DFT results

compound & space group & system & functional & remark & result \\
\hline
tungsten(V) oxide (W$_{2}$O$_{5}$) & C2/c, #15 & (001)-plane biaxial strain: -2% & r2SCAN & - & unit cell dimension a 12.47 Å; b-axis length 4.744 Å; c lattice constant 5.550 Å; calculated density 9.246 g cm⁻³; mean nearest-neighbour distance 1.886 Å; distance from tungsten to the closest atom in its first coordination shell 1.858 Å \\
Sn$_{7}$Si$_{2}$C$_{3}$ & P3m1, #156 & - & r2SCAN & - & unit cell dimension a 3.312 Å; c lattice constant 27.11 Å; calculated density 5.954 g cm⁻³; mean nearest-neighbour distance 2.353 Å; distance from tin to the closest atom in its first coordination shell 2.102 Å; largest Sn–ligand distance in the first coordination shell 3.884 Å \\
TaPdCuIn & F$\bar{4}$3m, #216 & - & vdW-DF-cx & without LO-TO splitting & maximum zone-center phonon frequency (no LO-TO splitting) 183 cm⁻¹ \\
PbNi$_{2}$F$_{6}$ & P$\bar{3}$1m, #162 & - & PBEsol & - & net magnetization 0.4 μB per atom \\
Cr$_{3}$MnSe$_{8}$ & R$\bar{3}$m, #166 & - & rev-vdW-DF2+SOC & - & electronic DOS in a window of about ±0.4 eV centered on the Fermi energy 0.560 states/eV per atom; largest local magnetic moment (spin contribution) 2.950 Bohr magnetons; maximum absolute m$_{orb}$ over all atomic sites 0.033 Bohr magnetons \\
double perovskite Ba$_{2}$YSbO$_{6}$ & - & [110]–[001] shear strain: +2.25% & mBJ & doubtful & hole effective mass (harmonic mean over directions) 1.661 m_e \\
Sc$_{2}$Al$_{3}$InN$_{6}$ & P1, #1 & - & PET-OMAD-S (machine-learned potential) & without LO-TO splitting & maximum zone-center phonon frequency (no LO-TO splitting) 670 cm⁻¹ \\
AgScF$_{4}$ & P4/mmm, #123 & - & r2SCAN & - & reflectance R at λ = 589 nm 6.845 %; refractive index n (λ = 589 nm) 1.709; extinction coefficient κ (λ = 589 nm) 0.000; refractive index n (λ = 193 nm) 1.878; extinction coefficient κ (λ = 193 nm) 0.246 \\